Crystal	Symmetry	Functional	Density of states within about 0.4 eV of the Fermi level [states/eV per atom]
Ba2Ru7O18	P-1, no. 2	DFT (PBEsol)	0.627